DFT results

Task: estimate the r2SCAN+rVV10 result for Nb2Ru3Ti2W (space group #123) (remark: doubtful: it includes the strain energy of another functional's geometry).
Answer: relative energy vs. the P4mm ordering with 17% heteroatomic pairs 77.41 meV atom⁻¹

Task: estimate the DFT (PBEsol) result for Mg2Se3Ta (space group #164).
Answer: lowest zone-center optical phonon frequency (negative if imaginary) 77.55 1/cm

Task: estimate the rVV10 result for Ga2Sb2Se3Te3 (space group #10).
Answer: volume per atom 29 Å^3/atom

Task: estimate the WC result for GeP4SnTl2 (space group #42).
Answer: density of electronic states g(E) within roughly 0.2 eV on either side of the Fermi level 0.206 states/eV per atom

Q: What does MACE-MPA-0 (machine-learned potential) give for CuGe2As3 (space group Cc) (at 1.5 GPa)?
A: The volume per atom is 22 Å^3/atom.

Q: What does DFT (PBEsol) give for AlGeNaSe4 (space group #82) (in the unit cell of AgAlGeSe4)?
A: The C33 is 49.87 GPa, the C44 is 14.68 GPa, the polycrystalline Poisson's ratio ν (Hill average) is 0.384, the longitudinal acoustic velocity (polycrystalline average) is 3.391 km s⁻¹, the aggregate shear-wave velocity VS is 1.474 km s⁻¹ and the Debye temperature (elastic) is 171.0 K.

Q: What does HSE06+D3(BJ) give for CIN (space group #59)?
A: The calculated energy band gap is 4.9 eV.

Q: What does HSE06 hybrid DFT give for InLa2Te (space group #63)?
A: The density of electronic states g(E) within roughly 0.2 eV on either side of the Fermi level is 0.470 states/eV per atom.